Relaxed structures from a DFT study of these cases:
- the reaction Ga* + F* + HNMe2(g) → Ga(NMe2)* + HF(g) at a top Ga atom (originally bonded to 3 N and 3 F) on GaN(0001), with three F for every four top Ga atoms
- the reaction Ga* + F* + Ga(NMe2)3(g) → Ga(NMe2)* + GaF(NMe2)2(g) at a top Ga atom (originally bonded to 3 N and 3 F) on GaN(0001), with three F for every four top Ga atoms
- a top Ga atom (originally bonded to 3 N and 3 F) carrying 1 NMe2 (the surface has 1 F fewer) on GaN(0001), with three F for every four top Ga atoms

They can include metastable forms and reference structures, such as a clean host or a free molecule. Learned potentials proposed many of the starting structures, and made any amorphous part.

A slab (C2F11Ga64H18N65), relaxed in r2SCAN+rVV10 with the first 76 atoms held:
160
Lattice="12.7081 0 0 -6.3541 11.0056 0 0 0 30" pbc="T T F"
H 1.577 0.924 6
H 4.777 0.924 6
H 7.931 0.924 6
H 11.131 0.924 6
H 0 3.655 6
H 6.354 3.655 6
H -1.6 6.427 6
H 1.6 6.427 6
H 4.754 6.427 6
H 7.954 6.427 6
H -3.177 9.158 6
H 3.177 9.158 6
N 1.592 0.915 7.02
N 4.763 0.915 7.02
N 7.946 0.915 7.02
N 11.117 0.915 7.02
N 0 3.672 7.02
N 3.177 3.668 6.953
N 6.354 3.672 7.02
N 9.531 3.668 6.953
N -1.585 6.418 7.02
N 1.586 6.418 7.02
N 4.769 6.418 7.02
N 7.94 6.418 7.02
N -3.177 9.175 7.02
N 0 9.171 6.953
N 3.177 9.175 7.02
N 6.354 9.171 6.953
Ga 0 1.834 7.64
Ga 6.354 1.834 7.64
Ga 3.177 1.913 7.603
Ga 9.531 1.913 7.603
Ga -1.657 4.546 7.603
Ga 1.657 4.546 7.603
Ga 4.697 4.546 7.603
Ga 8.011 4.546 7.603
Ga -3.177 7.337 7.64
Ga 3.177 7.337 7.64
Ga 0 7.416 7.603
Ga 6.354 7.416 7.603
Ga -4.834 10.049 7.603
Ga -1.52 10.049 7.603
Ga 1.52 10.049 7.603
Ga 4.834 10.049 7.603
N 0 1.834 9.559
N 3.177 1.834 9.559
N 6.354 1.834 9.559
N 9.531 1.834 9.559
N -1.589 4.586 9.559
N 1.589 4.586 9.559
N 4.766 4.586 9.559
N 7.943 4.586 9.559
N -3.177 7.337 9.559
N 0 7.337 9.559
N 3.177 7.337 9.559
N 6.354 7.337 9.559
N -4.766 10.088 9.559
N -1.589 10.088 9.559
N 1.589 10.088 9.559
N 4.766 10.088 9.559
Ga 1.589 0.917 10.197
Ga 4.766 0.917 10.197
Ga 7.943 0.917 10.197
Ga 11.12 0.917 10.197
Ga 0 3.668 10.197
Ga 3.177 3.668 10.197
Ga 6.354 3.668 10.197
Ga 9.531 3.668 10.197
Ga -1.589 6.42 10.197
Ga 1.588 6.42 10.197
Ga 4.765 6.42 10.197
Ga 7.943 6.42 10.197
Ga -3.177 9.171 10.197
Ga 0 9.171 10.197
Ga 3.177 9.171 10.197
Ga 6.354 9.171 10.197
N 7.916 0.937 12.133
N 11.112 0.898 12.118
N -0.012 3.639 12.115
N 9.531 3.662 12.134
N -1.576 6.408 12.134
N 1.61 6.441 12.113
N -3.149 9.152 12.146
N 0.003 9.185 12.123
N 3.183 9.17 12.126
N 6.383 9.154 12.135
N 1.577 0.929 12.164
N 4.726 0.924 12.159
N 3.188 3.662 12.156
N 6.334 3.7 12.153
N 4.747 6.434 12.172
N 7.971 6.408 12.151
Ga 9.542 1.827 12.747
Ga 1.575 4.595 12.707
Ga 0.021 7.344 12.742
Ga 1.599 10.088 12.735
Ga 4.78 10.071 12.747
Ga -0.04 1.818 12.816
Ga 6.307 1.864 12.755
Ga -1.579 4.567 12.768
Ga 7.952 4.573 12.812
Ga -3.146 7.32 12.823
Ga 6.371 7.308 12.782
Ga -4.729 10.089 12.764
Ga -1.573 10.091 12.809
Ga 3.146 1.851 12.873
Ga 4.741 4.609 12.86
Ga 3.159 7.367 12.856
N 1.51 4.621 14.575
N 9.517 1.792 14.685
N 6.287 1.877 14.698
N -1.579 4.54 14.71
N 6.404 7.295 14.736
N 0.041 7.377 14.65
N 4.83 10.026 14.666
N -4.694 10.078 14.706
N 1.61 10.137 14.667
N -0.141 1.804 14.754
N 7.972 4.547 14.762
N -3.082 7.288 14.795
N 3.104 7.437 14.82
N -1.54 10.09 14.76
N 3.106 1.865 14.899
N 4.714 4.632 14.852
Ga 7.881 0.96 15.063
Ga 6.421 9.15 15.136
Ga 0.037 3.65 15.342
Ga -1.436 6.356 15.284
Ga 0.069 9.17 15.325
Ga 1.453 0.92 15.439
Ga 4.738 0.921 15.419
Ga 9.565 3.615 15.353
Ga 6.334 3.701 15.404
Ga 2.998 3.791 15.448
Ga 1.55 6.368 15.412
Ga 8 6.386 15.402
Ga -3.119 9.149 15.386
Ga 11.025 0.794 15.475
Ga 4.703 6.507 15.458
Ga 3.189 9.299 15.471
F -0.136 5.758 16.64
F 1.308 3.075 16.679
F 2.777 5.379 16.684
F 0.496 0.232 16.847
F 0.839 8.8 16.925
N 3.618 10.716 16.943
H 8.105 0.87 16.995
F 10.163 3.167 16.99
F 4.837 7.43 16.994
F 5.083 0.802 17.141
F 6.487 3.508 17.144
F -3.168 9.215 17.14
F 8.051 6.345 17.154
C 8.859 0.364 17.646
H 5.327 9.623 17.617
C 4.481 10.165 18.027
H 1.917 10.646 18.213
H 9.219 1.176 18.28
H 3.904 9.466 18.635
H 4.861 10.975 18.649

A slab (C2F11Ga64H18N65), relaxed in r2SCAN+rVV10 with the first 76 atoms held:
160
Lattice="12.7081 0 0 -6.3541 11.0056 0 0 0 30" pbc="T T F"
H 1.577 0.924 6
H 4.777 0.924 6
H 7.931 0.924 6
H 11.131 0.924 6
H 0 3.655 6
H 6.354 3.655 6
H -1.6 6.427 6
H 1.6 6.427 6
H 4.754 6.427 6
H 7.954 6.427 6
H -3.177 9.158 6
H 3.177 9.158 6
N 1.592 0.915 7.02
N 4.763 0.915 7.02
N 7.946 0.915 7.02
N 11.117 0.915 7.02
N 0 3.672 7.02
N 3.177 3.668 6.953
N 6.354 3.672 7.02
N 9.531 3.668 6.953
N -1.585 6.418 7.02
N 1.586 6.418 7.02
N 4.769 6.418 7.02
N 7.94 6.418 7.02
N -3.177 9.175 7.02
N 0 9.171 6.953
N 3.177 9.175 7.02
N 6.354 9.171 6.953
Ga 0 1.834 7.64
Ga 6.354 1.834 7.64
Ga 3.177 1.913 7.603
Ga 9.531 1.913 7.603
Ga -1.657 4.546 7.603
Ga 1.657 4.546 7.603
Ga 4.697 4.546 7.603
Ga 8.011 4.546 7.603
Ga -3.177 7.337 7.64
Ga 3.177 7.337 7.64
Ga 0 7.416 7.603
Ga 6.354 7.416 7.603
Ga -4.834 10.049 7.603
Ga -1.52 10.049 7.603
Ga 1.52 10.049 7.603
Ga 4.834 10.049 7.603
N 0 1.834 9.559
N 3.177 1.834 9.559
N 6.354 1.834 9.559
N 9.531 1.834 9.559
N -1.589 4.586 9.559
N 1.589 4.586 9.559
N 4.766 4.586 9.559
N 7.943 4.586 9.559
N -3.177 7.337 9.559
N 0 7.337 9.559
N 3.177 7.337 9.559
N 6.354 7.337 9.559
N -4.766 10.088 9.559
N -1.589 10.088 9.559
N 1.589 10.088 9.559
N 4.766 10.088 9.559
Ga 1.589 0.917 10.197
Ga 4.766 0.917 10.197
Ga 7.943 0.917 10.197
Ga 11.12 0.917 10.197
Ga 0 3.668 10.197
Ga 3.177 3.668 10.197
Ga 6.354 3.668 10.197
Ga 9.531 3.668 10.197
Ga -1.589 6.42 10.197
Ga 1.588 6.42 10.197
Ga 4.765 6.42 10.197
Ga 7.943 6.42 10.197
Ga -3.177 9.171 10.197
Ga 0 9.171 10.197
Ga 3.177 9.171 10.197
Ga 6.354 9.171 10.197
N 7.916 0.938 12.133
N 11.113 0.899 12.119
N -0.012 3.638 12.115
N 9.53 3.662 12.134
N -1.576 6.408 12.133
N 1.611 6.442 12.112
N -3.149 9.152 12.147
N 0.003 9.185 12.123
N 3.184 9.172 12.125
N 6.384 9.154 12.136
N 1.576 0.928 12.165
N 4.726 0.924 12.159
N 3.187 3.662 12.154
N 6.333 3.7 12.154
N 4.747 6.433 12.171
N 7.971 6.408 12.15
Ga 9.542 1.828 12.747
Ga 1.574 4.595 12.706
Ga 0.021 7.344 12.742
Ga 1.599 10.089 12.734
Ga 4.781 10.071 12.747
Ga -0.039 1.818 12.82
Ga 6.306 1.865 12.755
Ga -1.579 4.566 12.768
Ga 7.951 4.573 12.812
Ga -3.146 7.32 12.823
Ga 6.371 7.306 12.78
Ga -4.728 10.089 12.767
Ga -1.572 10.091 12.81
Ga 3.145 1.851 12.872
Ga 4.739 4.609 12.86
Ga 3.16 7.368 12.855
N 1.509 4.625 14.573
N 9.517 1.794 14.685
N 6.287 1.877 14.701
N -1.58 4.539 14.708
N 6.402 7.291 14.734
N 0.041 7.376 14.65
N 4.833 10.026 14.666
N -4.694 10.077 14.71
N 1.612 10.138 14.665
N -0.138 1.804 14.76
N 7.969 4.546 14.762
N -3.082 7.287 14.793
N 3.107 7.44 14.818
N -1.538 10.09 14.762
N 3.106 1.865 14.892
N 4.711 4.631 14.852
Ga 7.881 0.961 15.061
Ga 6.422 9.144 15.13
Ga 0.038 3.654 15.344
Ga -1.437 6.354 15.284
Ga 0.072 9.169 15.324
Ga 1.46 0.921 15.445
Ga 4.736 0.922 15.418
Ga 9.564 3.617 15.352
Ga 6.331 3.702 15.405
Ga 2.994 3.791 15.449
Ga 1.552 6.372 15.409
Ga 8 6.385 15.402
Ga -3.118 9.147 15.389
Ga 11.024 0.796 15.474
Ga 4.701 6.505 15.461
Ga 3.189 9.301 15.472
F -0.143 5.752 16.639
F 1.327 3.09 16.677
F 2.775 5.393 16.681
F 0.538 0.259 16.876
F 0.86 8.792 16.916
N 3.625 10.717 16.94
H 8.077 0.807 16.998
F 10.151 3.175 16.993
F 4.844 7.426 16.998
F 5.057 0.813 17.145
F 6.47 3.519 17.148
F -3.15 9.197 17.143
F 8.058 6.347 17.154
C 8.87 0.366 17.648
H 5.351 9.642 17.603
C 4.498 10.171 18.017
H 9.223 1.214 18.236
H 1.965 10.656 18.261
H 3.933 9.463 18.625
H 4.872 10.983 18.641

A slab (C2F11Ga64H18N65), relaxed in r2SCAN+rVV10 with the first 76 atoms held:
160
Lattice="12.7081 0 0 -6.3541 11.0056 0 0 0 30" pbc="T T F"
H 1.577 0.924 6
H 4.777 0.924 6
H 7.931 0.924 6
H 11.131 0.924 6
H 0 3.655 6
H 6.354 3.655 6
H -1.6 6.427 6
H 1.6 6.427 6
H 4.754 6.427 6
H 7.954 6.427 6
H -3.177 9.158 6
H 3.177 9.158 6
N 1.592 0.915 7.02
N 4.763 0.915 7.02
N 7.946 0.915 7.02
N 11.117 0.915 7.02
N 0 3.672 7.02
N 3.177 3.668 6.953
N 6.354 3.672 7.02
N 9.531 3.668 6.953
N -1.585 6.418 7.02
N 1.586 6.418 7.02
N 4.769 6.418 7.02
N 7.94 6.418 7.02
N -3.177 9.175 7.02
N 0 9.171 6.953
N 3.177 9.175 7.02
N 6.354 9.171 6.953
Ga 0 1.834 7.64
Ga 6.354 1.834 7.64
Ga 3.177 1.913 7.603
Ga 9.531 1.913 7.603
Ga -1.657 4.546 7.603
Ga 1.657 4.546 7.603
Ga 4.697 4.546 7.603
Ga 8.011 4.546 7.603
Ga -3.177 7.337 7.64
Ga 3.177 7.337 7.64
Ga 0 7.416 7.603
Ga 6.354 7.416 7.603
Ga -4.834 10.049 7.603
Ga -1.52 10.049 7.603
Ga 1.52 10.049 7.603
Ga 4.834 10.049 7.603
N 0 1.834 9.559
N 3.177 1.834 9.559
N 6.354 1.834 9.559
N 9.531 1.834 9.559
N -1.589 4.586 9.559
N 1.589 4.586 9.559
N 4.766 4.586 9.559
N 7.943 4.586 9.559
N -3.177 7.337 9.559
N 0 7.337 9.559
N 3.177 7.337 9.559
N 6.354 7.337 9.559
N -4.766 10.088 9.559
N -1.589 10.088 9.559
N 1.589 10.088 9.559
N 4.766 10.088 9.559
Ga 1.589 0.917 10.197
Ga 4.766 0.917 10.197
Ga 7.943 0.917 10.197
Ga 11.12 0.917 10.197
Ga 0 3.668 10.197
Ga 3.177 3.668 10.197
Ga 6.354 3.668 10.197
Ga 9.531 3.668 10.197
Ga -1.589 6.42 10.197
Ga 1.588 6.42 10.197
Ga 4.765 6.42 10.197
Ga 7.943 6.42 10.197
Ga -3.177 9.171 10.197
Ga 0 9.171 10.197
Ga 3.177 9.171 10.197
Ga 6.354 9.171 10.197
N 7.913 0.931 12.132
N 11.115 0.903 12.118
N -0.011 3.642 12.11
N 9.527 3.658 12.128
N -1.573 6.413 12.133
N 1.614 6.444 12.117
N -3.15 9.153 12.145
N 0.002 9.179 12.129
N 3.185 9.175 12.126
N 6.383 9.154 12.136
N 1.57 0.931 12.162
N 4.724 0.922 12.156
N 3.19 3.664 12.155
N 6.334 3.698 12.157
N 4.752 6.428 12.176
N 7.972 6.408 12.151
Ga 9.538 1.823 12.742
Ga 1.574 4.592 12.705
Ga 1.596 10.084 12.738
Ga 4.784 10.079 12.745
Ga -0.042 1.829 12.827
Ga 6.304 1.86 12.753
Ga -1.583 4.567 12.752
Ga 7.953 4.57 12.811
Ga -3.145 7.322 12.822
Ga 0.023 7.341 12.756
Ga 6.374 7.309 12.784
Ga 3.169 7.37 12.848
Ga -4.729 10.093 12.763
Ga -1.575 10.091 12.81
Ga 3.142 1.85 12.865
Ga 4.742 4.603 12.871
N 1.509 4.622 14.573
N 9.507 1.781 14.675
N 6.28 1.866 14.696
N -1.595 4.542 14.675
N 6.409 7.299 14.741
N 0.049 7.364 14.681
N 4.84 10.047 14.663
N -4.693 10.085 14.704
N 1.604 10.126 14.675
N -0.142 1.833 14.766
N 7.978 4.542 14.761
N -3.081 7.292 14.792
N 3.128 7.448 14.813
N -1.544 10.09 14.762
N 3.098 1.862 14.873
N 4.717 4.619 14.881
Ga 7.873 0.952 15.064
Ga 6.425 9.158 15.132
Ga 9.577 3.6 15.336
Ga -1.447 6.342 15.281
Ga 0.056 9.168 15.337
Ga 1.447 0.931 15.433
Ga 4.722 0.923 15.41
Ga 0.019 3.686 15.376
Ga 6.347 3.685 15.412
Ga 1.584 6.369 15.383
Ga 8.006 6.382 15.4
Ga -3.123 9.151 15.388
Ga 11.03 0.82 15.495
Ga 2.982 3.775 15.454
Ga 4.715 6.503 15.466
Ga 3.205 9.317 15.45
F -0.213 5.628 16.633
F 1.372 3.077 16.671
F 2.743 5.419 16.684
F 0.48 0.236 16.837
F 10.351 3.067 16.9
N 3.623 10.719 16.939
H 8.187 0.981 17
F 4.855 7.366 17.028
F 0.72 8.862 16.982
F 6.666 3.415 17.124
F -3.177 9.204 17.141
F 4.96 0.892 17.151
F 8.074 6.318 17.152
C 8.863 0.367 17.642
H 5.304 9.575 17.596
C 4.478 10.143 18.015
H 1.861 10.643 18.131
H 9.235 1.109 18.351
H 3.887 9.46 18.628
H 4.888 10.941 18.635

A slab (C2F11Ga64H18N65), relaxed in r2SCAN+rVV10 with the first 76 atoms held:
160
Lattice="12.7081 0 0 -6.3541 11.0056 0 0 0 30" pbc="T T F"
H 1.577 0.924 6
H 4.777 0.924 6
H 7.931 0.924 6
H 11.131 0.924 6
H 0 3.655 6
H 6.354 3.655 6
H -1.6 6.427 6
H 1.6 6.427 6
H 4.754 6.427 6
H 7.954 6.427 6
H -3.177 9.158 6
H 3.177 9.158 6
N 1.592 0.915 7.02
N 4.763 0.915 7.02
N 7.946 0.915 7.02
N 11.117 0.915 7.02
N 0 3.672 7.02
N 3.177 3.668 6.953
N 6.354 3.672 7.02
N 9.531 3.668 6.953
N -1.585 6.418 7.02
N 1.586 6.418 7.02
N 4.769 6.418 7.02
N 7.94 6.418 7.02
N -3.177 9.175 7.02
N 0 9.171 6.953
N 3.177 9.175 7.02
N 6.354 9.171 6.953
Ga 0 1.834 7.64
Ga 6.354 1.834 7.64
Ga 3.177 1.913 7.603
Ga 9.531 1.913 7.603
Ga -1.657 4.546 7.603
Ga 1.657 4.546 7.603
Ga 4.697 4.546 7.603
Ga 8.011 4.546 7.603
Ga -3.177 7.337 7.64
Ga 3.177 7.337 7.64
Ga 0 7.416 7.603
Ga 6.354 7.416 7.603
Ga -4.834 10.049 7.603
Ga -1.52 10.049 7.603
Ga 1.52 10.049 7.603
Ga 4.834 10.049 7.603
N 0 1.834 9.559
N 3.177 1.834 9.559
N 6.354 1.834 9.559
N 9.531 1.834 9.559
N -1.589 4.586 9.559
N 1.589 4.586 9.559
N 4.766 4.586 9.559
N 7.943 4.586 9.559
N -3.177 7.337 9.559
N 0 7.337 9.559
N 3.177 7.337 9.559
N 6.354 7.337 9.559
N -4.766 10.088 9.559
N -1.589 10.088 9.559
N 1.589 10.088 9.559
N 4.766 10.088 9.559
Ga 1.589 0.917 10.197
Ga 4.766 0.917 10.197
Ga 7.943 0.917 10.197
Ga 11.12 0.917 10.197
Ga 0 3.668 10.197
Ga 3.177 3.668 10.197
Ga 6.354 3.668 10.197
Ga 9.531 3.668 10.197
Ga -1.589 6.42 10.197
Ga 1.588 6.42 10.197
Ga 4.765 6.42 10.197
Ga 7.943 6.42 10.197
Ga -3.177 9.171 10.197
Ga 0 9.171 10.197
Ga 3.177 9.171 10.197
Ga 6.354 9.171 10.197
N 4.747 0.909 12.146
N 7.922 0.926 12.133
N 11.131 0.915 12.129
N 0.016 3.644 12.125
N 9.55 3.643 12.095
N 6.348 3.692 12.126
N -1.605 6.425 12.122
N 7.946 6.411 12.117
N -3.163 9.172 12.14
N 6.376 9.159 12.138
N 1.577 0.938 12.16
N 3.212 3.666 12.155
N 1.581 6.429 12.159
N 4.734 6.436 12.178
N 0.008 9.173 12.16
N 3.164 9.167 12.152
Ga -1.584 4.572 12.721
Ga 7.98 4.563 12.735
Ga 4.766 10.086 12.736
Ga 3.174 1.839 12.829
Ga 9.536 1.826 12.756
Ga 6.323 1.863 12.755
Ga 1.603 4.57 12.751
Ga -3.194 7.334 12.785
Ga -0.031 7.333 12.793
Ga 6.364 7.306 12.768
Ga -4.74 10.106 12.758
Ga -1.577 10.085 12.819
Ga 1.59 10.107 12.812
Ga -0.022 1.834 12.852
Ga 4.785 4.604 12.852
Ga 3.145 7.356 12.879
N 8.067 4.536 14.616
N -1.58 4.557 14.607
N 4.82 10.065 14.648
N 9.516 1.806 14.67
N 6.271 1.914 14.673
N 1.619 4.539 14.67
N -3.218 7.339 14.714
N 6.406 7.306 14.729
N -4.736 10.111 14.72
N -0.065 1.842 14.839
N 3.16 1.83 14.804
N 4.827 4.628 14.84
N -0.098 7.323 14.756
N -1.573 10.074 14.785
N 1.592 10.175 14.779
N 3.073 7.381 14.892
Ga 6.392 9.149 15.059
Ga 7.871 1.073 15.224
Ga -0.04 3.737 15.345
Ga -1.693 6.314 15.326
Ga 1.447 6.339 15.319
Ga 1.55 0.93 15.413
Ga 4.769 0.922 15.383
Ga 9.608 3.629 15.412
Ga 3.21 3.686 15.381
Ga 6.515 3.748 15.416
Ga 7.984 6.285 15.384
Ga -3.174 9.151 15.372
Ga 0.033 9.166 15.39
Ga 11.002 0.893 15.484
Ga 4.786 6.48 15.481
Ga 3.216 9.31 15.5
F 7.8 2.767 16.616
F 0.143 5.318 16.625
F -2.972 5.567 16.633
F 10.824 2.861 16.713
F 6.814 5.419 16.685
F 4.743 7.395 17.031
N 3.781 10.677 16.963
F 5.205 0.88 17.099
F 3.066 3.987 17.118
F 0.62 8.838 17.051
F -3.365 8.921 17.112
F 1.275 0.771 17.153
H 8.11 0.336 17.255
H 5.725 9.846 17.321
C 9.059 0.22 17.805
C 4.861 10.233 17.877
H 9.331 1.191 18.222
H 11.581 0.071 18.467
H 4.515 9.433 18.531
H 2.45 10.528 18.606
